DFT results

With transition-state theory on HSE06-D3(BJ)//r2SCAN+rVV10, we obtain for the etch step (*NH)2(*O)SiF + H2O(g) → (*NH)2SiF(OH) + *OH (H2O breaking the Si-O back bond; NH in place of two of the site's O neighbours) on α-cristobalite SiO2(101) with 4.9 single silanols per nm² (1.63 nm² cell) (remark: r2SCAN+rVV10 missed its lab check on barriers) a log10 of the rate of crossing the barrier in s⁻¹ (from the gas at 1 Torr, per free site, 25 °C) of -20.8, a log10 of the rate of crossing the barrier in s⁻¹ (from the gas at 1 Torr, per free site, 250 °C) of -11.1, a log10 of the rate of crossing the barrier in s⁻¹ (from the gas at 1 Torr, per free site, 600 °C) of -5.8, a log10 of the rate constant of crossing the barrier in s⁻¹ (from the adsorbed state, 25 °C) of -20.5, a log10 of the rate constant of crossing the barrier in s⁻¹ (from the adsorbed state, 250 °C) of -6.6 and a log10 of the rate constant of crossing the barrier in s⁻¹ (from the adsorbed state, 600 °C) of 0.8.
With transition-state theory on rev-vdW-DF2//r2SCAN+rVV10, we obtain for the etch step (*Si)GeCl3 + HCl(g) → *SiH + GeCl4(g) (HCl breaking the last Ge-Si back bond; once the site has reacted with 2 Cl2; Ge in place of the reacting Si atom) on Si(100)-(2×1), with one Cl on each dimer atom (1.18 nm² cell) (remark: r2SCAN+rVV10 missed its lab check on barriers; includes the strain of a crowded layer) a log10 of the rate of crossing the barrier in s⁻¹ (from the gas at 1 Torr, per free site, 25 °C) of 2.3, a log10 of the rate of crossing the barrier in s⁻¹ (from the gas at 1 Torr, per free site, 250 °C) of 3.1, a log10 of the rate of crossing the barrier in s⁻¹ (from the gas at 1 Torr, per free site, 600 °C) of 3.6, a log10 of the rate constant of crossing the barrier in s⁻¹ (from an intermediate, 25 °C) of 1.5, a log10 of the rate constant of crossing the barrier in s⁻¹ (from an intermediate, 250 °C) of 5.4 and a log10 of the rate constant of crossing the barrier in s⁻¹ (from an intermediate, 600 °C) of 7.6.